| Compound | Space group | System | Functional | Result |
|---|---|---|---|---|
| Sc4Rh2Ga(0001) surface | No. 166 | slab thickness = 7.3 Å | PBEsol | electronic DOS in a window of about ±0.2 eV centered on the Fermi energy 0.570 states/eV per atom |
| MgLi2SiS4 | No. 121 | - | r2SCAN | electron effective mass m* 0.55 mₑ |